Pd2Au2Ag3(001) surface in C2/m, thickness t = 12.5 Å by HISS => theoretical bandgap 0.0 eV
Zr2Co2Cu in P4/mbm by HSE12s => theoretical bandgap 0.0 eV